Calculated properties

crystal & case & method & remark & result \\
\hline
protonolysis reaction Rh(CH$_2$CHCH$_2$)$_3$(g) + HCl(g) → Rh(CH$_2$CHCH$_2$)$_2$Cl(g) + CH$_3$CHCH$_2$(g) & - & PBE0-D3(BJ)//ωB97X-D3(BJ) & the same calculation in ωB97M-V missed its lab check on activation energies & activation enthalpy at 298 K relative to the separated reactants on the singlet surface 24.1 kJ/mol \\
gaseous Ru(dmbd)(CO)3 & name: tricarbonyl(2,3-dimethylbutadiene)ruthenium & binary-encounter-Bethe (BEB) theory on Hartree-Fock orbitals with an ωB97M-V threshold & not checked against measurements; Hartree-Fock's electronic state may differ from DFT's & total electron impact ionisation cross-section at 10 eV 0.381 Å²; total electron impact ionisation cross-section at 12 eV 1.27 Å²; total electron impact ionisation cross-section at 15 eV 3.15 Å²; total electron impact ionisation cross-section at 20 eV 7.82 Å²; total electron impact ionisation cross-section at 30 eV 16.2 Å²; total electron impact ionisation cross-section at 50 eV 23.9 Å² \\